Computed values

amorphous InGaZnO4 with 6.9 OH groups/nm², C atom (bonded to N and 3 C; C-N 1.52 Å, C-C 1.53 Å) of intact adsorbed SiH2(NHtBu)2, surface coverage 0.43 nm⁻² by PBEsol ΔSCF on r2SCAN+rVV10 geometries (remark: its lab check passed, but had no case like this; one small patch, and a learned potential made the glass; the surface is metastable, as it has a lower form; a bond of the surface opens) => C 1s BE (vs. E_vac of the adsorbate-free surface, one-point calibration to experiment) 291.01 eV
initially bare Si(100), with buckled dimers (p(2×2)), then modified (added Br: 1.7 per nm²), recoil ejection of Br from the surface, kick along the outward normal to the Br atom, which has 1 Br-Si bond to the surface and is outermost, 1.18 nm² cell at 0 K by r2SCAN molecular dynamics (remark: this method missed its lab check on differences between elements' cohesive energies; from the kinematics of one elastic head-on hit from behind, so not a sputtering threshold) => lowest helium ion kinetic energy that can impart the threshold recoil 26.2 eV, lowest neon ion kinetic energy that can impart the threshold recoil 7.40 eV, lowest argon ion kinetic energy that can impart the threshold recoil 5.36 eV, lowest krypton ion kinetic energy that can impart the threshold recoil 4.77 eV, lowest xenon ion kinetic energy that can impart the threshold recoil 5.06 eV, threshold electron energy for knock-on ejection 151 keV
fourth intermediate in the aqueous cleavage of the Si-N bond of Si(NH2)F2-N(SiH3)2 (a cluster model of silicon nitride) by H2F3⁻, 3 further explicit waters, etchant at 1 mol/L, associative path; at this point: adduct by B3LYP-D4/C-PCM => r(Si–N_leaving) 1.992 Å
C [Fd-3m], point defect Co_C, charge 0, spin 1/2, about C2v symmetry, nucleus: C with 4 C at 1.53 to 1.55 Å, 3.84 Å from the atom with the most spin, mean of 4 alike by r2SCAN on HSE06 geometries => Voronoi spin population of the atom 0.008 electrons
reaction AlCl3* → AlCl2* + Cl* on Al-terminated θ-CuAl2(001) precovered with 2.2 dmap per nm², 1.83 nm² cell, dmap: 1-dimethylamino-2-propoxide by harmonic transition-state theory on RPBE//rev-vdW-DF2 (remark: the surface itself rearranges; the layer rearranges into a higher form than its reference, and a lower one may exist; may be too fast, as any rise to the separated fragments isn't counted) => log10 of the forward rate constant in s⁻¹ at 200 °C 5.0, log10 of the forward rate constant in s⁻¹ at 300 °C 6.3, log10 of the forward rate constant in s⁻¹ at 400 °C 7.2
amorphous indium gallium zinc oxide with an atomic ratio of In:Ga:Zn = 1:3:2, O atom (bonded to 1 In, 1 Ga and 1 Zn; 3.98 Å from the defect) at interstitial H (charge -1; as H on metal; nearest metals Zn at 1.6 Å, Ga at 1.9 Å, Ga at 2.7 Å, Zn at 2.7 Å and Zn at 3.6 Å) by HSE06 on r2SCAN geometries (remark: such values missed their lab check; a learned potential made the glass; usually not the lowest form at this charge) => C_Q(¹⁷O) 5.20 MHz
Al_Zn-doped MgZnO2 (Pmc21) at 12.5% site fraction, 2.6×10²¹ Al/cm³, non-SOC calculation, ordered alloy host at its undoped r2SCAN lattice constants, periodic neutral impurity array by TASK on r2SCAN geometries (remark: the same calculation in HSE06 missed its lab check) => Moss–Burstein shift from rigid-band filling of the pure host to the same electron concentration 1.508 eV, optical mass for the same number of electrons added to the frozen bands of the undoped host 0.599 mₑ, rigid-band unscreened plasma energy of the pristine host at equal electron density 2.47 eV
ordered Hf0.5Zr0.5O2 [Pc], V_O-V_O complex, Hf2Zr1-coordinated O site (⟨d⟩ 2.11 Å) and Hf2Zr2-coordinated O site (⟨d⟩ 2.19 Å), net magnetization 0 μB at charge +2, 1 μB at charge +1 by HSE06 hybrid DFT (remark: the host also self-traps holes; such barriers missed their lab check, and real ones can be far lower) => Marcus barrier for hole capture in charge state +1 1.48 eV
wurtzite AlN with Zn on 8.33% of the cation sites and Ti on 8.33% of the cation sites, (0001) film at +2% biaxial strain, one quasi-random Al40Zn4Ti4N48 cell, uniform polarization reversal through the layered hexagonal structure by r2SCAN meta-GGA (remark: the same calculation in r2SCAN+rVV10 missed its lab check; real films switch at far lower fields) => Ec (intrinsic, max. path slope, forward) 23.6 MV/cm, intrinsic Ec from the steepest slope of the path (backward) 22.9 MV/cm
reaction (CH3)2NNH2* → N(CH3)2* + NH2* on Rh(111) precovered with 1.3 hfac per nm², 1.57 nm² cell, hfac: hexafluoroacetylacetonate by optB88-vdW//rev-vdW-DF2 (remark: the same calculation in rev-vdW-DF2 missed its lab check on clean surfaces' barriers; the clean surface's cell may differ in width) => ΔETS relative to the clean surface (gas-phase reference for both) -0.33 eV
free-standing (111) slab of polar orthorhombic (Pca21) HfO2 with 6 cation layers, polar axis c, with 1 × (OH⁻ added on the positive face and H⁺ added on the negative face), doped with 2 N for O and 1 O vacancy per 45 Å² cell, dopants in the outermost cation layer at the polarization's positive face by one-shot HSE06 on r2SCAN+rVV10 orbitals and geometries (remark: not checked against measurements; includes a lasting rearrangement of the host) => reaction energy for N doping by NH3 with H2O given off 1.878 eV per N
amorphous indium gallium zinc oxide with an atomic ratio of In:Ga:Zn = 3:1:2, Zn atom (neighbours O at 1.95, 1.96 and 2.03 Å; H at 1.63 Å; nearest metal Ga at 2.90 Å; 1.63 Å from the defect) at an O vacancy holding one H (charge -1; as H on metal; the missing O was bonded to 1 In and 2 Zn; nearest metals Zn at 1.8 Å, Zn at 2.0 Å, In at 2.1 Å, In at 3.3 Å and Ga at 3.4 Å) by LAK on r2SCAN geometries (remark: such values missed their lab check; a learned potential made the glass; it may ionize in a larger cell; metals trap two of the electrons, and in HSE06 such forms are almost never as stable as charge +1) => ⁶⁷Zn quadrupolar coupling constant C_Q 9.4 MHz, quadrupolar asymmetry 0.54
a-InZnO (In:Zn = 1:5), In atom (bonded to 6 O at 2.13 to 2.29 Å), pristine structure from quench run 5 by r2SCAN meta-GGA (remark: such values missed their lab check, which had only other elements; a learned potential made the glass) => ¹¹⁵In quadrupolar coupling constant C_Q 165 MHz, quadrupolar asymmetry 0.41
aqueous cleavage of the Si-O bond of Si-OH at a corner of the cage Si4O6, whose other corners bear H (a cluster model of SiO2) by HF, extra explicit waters: 3, etchant: 1 M, mechanism: associative by ωB97M-V/SMD//B3LYP-D4 (remark: this method missed its lab check; the change with temperature is unreliable) => Δ‡G at 80 °C (greatest increase from the reactants or any preceding local minimum) 55.2 kJ mol⁻¹, per-bond log10 TST rate (rate in s⁻¹) for 1 M etchant at T = 80 °C 4.7
aqueous SiF3-OSi(NH2)3 + H3PO4 reaction (Si–O cleavage, silicon oxynitride cluster model), extra explicit waters: 3, etchant: 1 M, mechanism: associative by ωB97M-V/SMD//B3LYP-D4 (remark: this method missed its lab check; the change with temperature is unreliable) => Δ‡G at 80 °C (greatest increase from the reactants or any preceding local minimum) 26.5 kJ mol⁻¹, per-bond log10 TST rate (rate in s⁻¹) for 1 M etchant at T = 80 °C 8.9, Δ‡G at 160 °C (greatest increase from the reactants or any preceding local minimum) 34.8 kJ mol⁻¹, per-bond log10 TST rate (rate in s⁻¹) for 1 M etchant at T = 160 °C 8.8
one He atom on free-standing monolayer 1H-WSe2 with one Se vacancy in the upper face by RPBE-D3(0) on r2SCAN+rVV10 geometries (remark: r2SCAN+rVV10 missed its lab check on the few such cases measured) => adsorption energy in the physisorption well on the upper side, negative if bound -0.044 eV
rhombohedral AlLaO3, N_O-N_O complex, ground-state structure at each charge state q by r2SCAN meta-GGA (remark: not checked against measurements) => charge-state transition level (3+/2+) referenced to the VBM 0.96 eV
O vacancy with 2 N in place of 2 O beside it near the interface of monoclinic HfO2(001) on amorphous SiO2, interface 1, 0.7 Å deep in the monoclinic HfO2 by HSE06 hybrid DFT (remark: one site in one model) => spin-only total magnetic moment of the supercell, charge state +3 1 μB, largest atomic Hirshfeld spin population, on N, charge state +3 0.52 μB
wurtzite AlN with 25% Zn and 25% Sn on the cation sublattice, fully relaxed, one Al24Zn12Sn12N48 SQS, uniform switching through the layered hexagonal (P6_3/mmc) structure by r2SCAN meta-GGA (remark: not checked against measurements) => ferroelectric switching barrier 302.3 meV per formula unit, energy difference between the reversed and initial states at fixed dopant positions -3.2 meV per formula unit, spontaneous polarization Ps (half the switched charge along c) 126.4 μC/cm²
4H-CSi, O_C-Sc_Si complex, 4H structure, charge state -1, at the carbon site coordinated by 4 Si at 1.88 to 1.90 Å and the silicon site coordinated by 4 C at 1.88 to 1.89 Å by r2SCAN meta-GGA (remark: such values missed their lab check; the frozen core may make Si's shifts 10 to 20% too large) => initial-state EB(defective) − EB(pristine) for Si 2p, averaged over 2 atoms 2.2 Å from the defect center 0.33 eV, Si 2p binding energy shift relative to defect-free bulk in the initial-state approximation (single atom 2.5 Å from the defect centre) -1.47 eV, mean Si 2p BE shift vs. defect-free bulk in the initial-state approximation (2 atoms 3.6 Å from the defect centre, lower-valued of 2 groups at this distance) -0.54 eV, initial-state Si 2p core-level binding energy shift relative to the pristine crystal for an atom 3.6 Å from the defect center (higher value of 2 inequivalent site types at that distance) -0.19 eV, Si 2p binding energy shift relative to defect-free bulk in the initial-state approximation (single atom 4.2 Å from the defect centre) -0.50 eV
initially bare TiN(100) surface with N replaced by 2 O (2.8 per nm²), recoil ejection of TiO3 from the surface, outward-normal kick to the whole TiO3 group incl. shared ligands, 3 Ti-N and 8 O-Ti bonds to the surface, Ti 1.64 Å below the highest atom, 0.71 nm² cell, 0 K by r2SCAN meta-GGA => average Bader charge on the bonded Ti neighbours prior to recoil 1.81 e
Ir [Fm-3m], cleavage through a sheet of interstitial B in the (111) plane, 3.91 B per nm² or 1 per 4 primitive cells of the plane, neutral cell, cut between atomic planes 2.22 Å apart by RPBE on rescaled r2SCAN geometries (remark: not checked against measurements) => change in unrelaxed cleavage energy per B atom with respect to the pristine crystal -0.71 eV, rigid-block cohesive strength estimated at the separation of maximum traction in r2SCAN 32.4 GPa, relative change in cohesive strength vs. the pure crystal (estimated at the r2SCAN peak-stress separation) -13.2 %
amorphous indium gallium zinc oxide with an atomic ratio of In:Ga:Zn = 1:4:1, Zn atom (bonded to 4 O; 2.45 Å from the defect) at interstitial H (charge -1; as H on metal; nearest metals Ga at 1.6 Å, Zn at 2.4 Å, Ga at 2.8 Å, Zn at 2.9 Å and Ga at 3.0 Å) by HSE06 on r2SCAN geometries (remark: such values missed their lab check; a learned potential made the glass; usually not the lowest form at this charge; the sign means little, as η is near 1) => ⁶⁷Zn quadrupolar coupling constant C_Q -28.8 MHz
reaction Hf(CH3)2Cp2(g) + SiH4(g) → HfSi(s) + 2 CpH(g) + 1/2 C2H4(g) + H2(g) + CH4(g) by r2SCAN+rVV10//rev-vdW-DF2 (remark: this method missed its lab check, putting depositions too far uphill) => reaction energy (electronic) 0.69 eV, ΔG_rxn (200 °C, each gas at 1 bar) -0.86 eV, ΔG_rxn (300 °C, each gas at 1 bar) -1.19 eV, ΔG_rxn (400 °C, each gas at 1 bar) -1.51 eV